Simulation summary

When the Be_{Ga}–Cl_{O} pair in monoclinic gallia (charge +1, spin 1/2, on the Ga site with 4 O at a mean 1.84 Å and the O site with 3 Ga at a mean 1.91 Å, about C1 symmetry, nucleus: Ga with 6 O at 1.91 to 2.10 Å, 2.1 Å from the atom with the most spin) is calculated with PBEsol on HSE06 geometries (remark: the sign means little, as η is near 1), the ⁶⁹Ga quadrupolar coupling constant C_Q is 10.9 MHz.